Q: What does HISS give for the (11-20) surface of CdHg3Te4 (space group R3m) (6.9 Å film)?
A: The calculated lowest direct band-gap energy E_dir is 1.790 eV.

Task: estimate the HSE06 result for the (010) facet of Ba2Se3 (space group Cmc2_1, no. 36) (17.6 Å thick).
Answer: electron affinity χ 2.28 eV

Q: What does PBEsol give for Br5ClKMgSb (space group P1, no. 1)?
A: The S-wave velocity of the polycrystalline material is 1.267 km s⁻¹ and the elastic Debye temperature θD is 131.3 K.

Task: estimate the HSE06 result for a neutral Al-on-Au antisite (13-fold site) in SrMg2Au4Al (space group R-3m) (32-atom cell, from the pure elements) (remark: doubtful: it includes the strain energy of another functional's geometry).
Answer: E_form 0.90 eV

Q: What does LDA give for the (100) facet of D022 Pt3V (space group I4/mmm, no. 139) (7.7 Å thick) (remark: doubtful: it includes the strain energy of another functional's geometry)?
A: The surface energy σ is 2.78 J/m2.

Q: What does PBEsol give for Ca substituting for Ba in Ba2Mg17 (space group R-3m) (1 in 4)?
A: The energy of substitution is 0.52 eV.

Task: estimate the PET-OMat-S (machine-learned potential) result for a neutral Sn-on-Cu antisite (site 2 of 4) in ScCu8Sn3 (space group P3m1) (36-atom cell, from the pure elements).
Answer: E_form 0.77 eV

Task: estimate the r2SCAN result for the (11-20) facet of CoRh4 (space group R-3m, no. 166) (6.6 Å thick).
Answer: density of electronic states g(E) within roughly 0.2 eV on either side of the Fermi level 1.174 states/eV per atom, spin polarization P close to the Fermi level -7.68 % and largest local magnetic moment (spin contribution) 2.251 Bohr magnetons

Task: estimate the r2SCAN result for the (110) surface of La2ZnIn (space group P4/mmm) (5.3 Å film) (remark: doubtful: the cells may differ in a second way, such as a distortion that only some of them made, so their differences needn't come from the stated change).
Answer: density of electronic states g(E) within roughly 0.2 eV on either side of the Fermi level 1.175 states/eV per atom

Q: What does r2SCAN give for a neutral Na vacancy defect (site 2 of 2) in I6LaNa2Tl (space group R3, no. 146) (supercell of 30 atoms)?
A: The total spin magnetic moment of the cell is 1 Bohr magnetons and the largest local magnetic moment (spin contribution) is 0.200 Bohr magnetons.

Task: estimate the HSE06 result for Ni substituting for Co in AgCoF4 (space group P2/m) (1 in 4) (remark: doubtful).
Answer: calculated largest spacing between adjacent energy levels near the Fermi level 0.743 eV

Task: estimate the HSE06+D3 result for a sheet of S6TiZr2 (space group C2/m, no. 12) (1 monolayer).
Answer: mean NN distance 2.478 Å, vertical height h between the lowest and highest atoms 2.950 Å, lattice constant a 3.583 Å and b 18.60 Å

Task: estimate the r2SCAN result for the (110) facet of AlGa4La (space group Cmcm, no. 63) (8.6 Å thick).
Answer: surface energy σ 0.60 J/m2

Task: estimate the PET-OMat-S (machine-learned potential) result for a neutral C vacancy (site 1 of 5) in Si7C5 (space group Pm) (48-atom cell, Si-rich).
Answer: E_form 1.71 eV

Q: What does rSCAN give for C15 Cr2Nb (space group Fd-3m, no. 227)?
A: The density of electronic states g(E) within roughly 0.4 eV on either side of the Fermi level is 1.057 states/eV per atom.

Q: What does PET-OMat-S (machine-learned potential) give for Al4CaIr2Rh (space group R-3m, no. 166)?
A: The ΔEf is -0.80 eV atom⁻¹.

Q: What does HISS+SOC give for Cd4Po2SSe (space group I-4, no. 82)?
A: The calculated band gap is 0.48 eV.

Task: estimate the PBEsol+SOC result for TmCo2B2C (space group I4/mmm).
Answer: density of electronic states g(E) within roughly 0.2 eV on either side of the Fermi level 1.856 states/eV per atom, largest local magnetic moment (spin contribution) 1.315 Bohr magnetons and largest absolute orbital contribution to an atom's magnetic moment 2.276 Bohr magnetons

Task: estimate the r²SCAN+D3(BJ)-ATM result for a neutral native N interstitial in GaIn6N8Sc (space group C2/m, no. 12) (supercell of 32 atoms).
Answer: total spin magnetic moment of the cell 1 Bohr magnetons and largest local magnetic moment (spin contribution) 0.220 Bohr magnetons

Q: What does LDA give for a sheet of HfTaSe (space group P4/nmm) (2 layers)?
A: The workfunction is 4.23 eV.

Task: estimate the r2SCAN result for a neutral Ga vacancy defect (6-fold site) in Ga4MgO8Zn (space group C2/m, no. 12) (supercell of 28 atoms).
Answer: total spin magnetic moment of the cell 3 Bohr magnetons and largest local magnetic moment (spin contribution) 0.555 Bohr magnetons

Q: What does HSE06 give for the (100) facet of CoCuNi (space group P4/nmm, no. 129) (3.7 Å thick)?
A: The magnetic moment per atom is 0.90 Bohr magnetons per atom.

Q: What does MS0 give for an Au-for-Cu substitution in CuGa2Sc (space group Cmcm, no. 63) (sublattice concentration 1/8)?
A: The density of electronic states g(E) within roughly 0.4 eV on either side of the Fermi level is 0.376 states/eV per atom.

Q: What does r2SCAN give for Zn substituting for Ti in CaTi2O4 (space group Cmcm) (1 in 12)?
A: The density of electronic states g(E) within roughly 0.4 eV on either side of the Fermi level is 0.372 states/eV per atom.